strontium scandate [#227], mercury-for-scandium substitution, 1 in 8 by optB88-vdW (remark: doubtful: it includes the strain energy of another functional's geometry) → ΔE_sub 9.29 eV
orthorhombic CaZrO3, K_Zr center, 1 in 8 by DFT-LDA (remark: doubtful: it includes the strain energy of another functional's geometry) → ΔE_sub 13.76 eV
MgWRh6 [No. 123], W-site vanadium, 1 in 4 by PET-OMat-S (machine-learned potential) → ΔE_sub -0.15 eV
ZrTi2Sn2S10 [No. 156], Br_S center (site 6 of 10), 1 in 30 by MS1 (remark: doubtful: it includes the strain energy of another functional's geometry) → ΔE_sub 0.47 eV
β-Nb2C [P-31m], Ti substituting for Nb, 1 in 18 by r2SCAN+rVV10 → ΔE_sub -0.08 eV
LaNiSiN [P4/nmm], O substituting for N, 1 in 8 by GGA-PBEsol → ΔE_sub -2.58 eV
In3GaAs2Sb2 [No. 25], Sn_Sb center, 1 in 8 by GGA-PBEsol (remark: doubtful) → ΔE_sub 0.68 eV
BaAu2P4 [No. 70], Pb_P center, 1 in 16 by DFT-LDA (remark: doubtful: it includes the strain energy of another functional's geometry) → ΔE_sub 1.50 eV
LaY2Pd9 [No. 123], Lu_Y center, 1 in 4 by HSE → ΔE_sub -0.07 eV
orthorhombic FeSi2, Pd_Si center (site 2 of 2), 1 in 16 by BEEF-vdW (remark: doubtful: it includes the strain energy of another functional's geometry) → ΔE_sub 2.02 eV
Ca2Pt3CuGa4 [No. 115], Au_Cu center, 1 in 4 by GGA-PBEsol → ΔE_sub -0.53 eV
Pt3Au [No. 12], Ag_Au center, 1 in 9 by r²SCAN → ΔE_sub -0.28 eV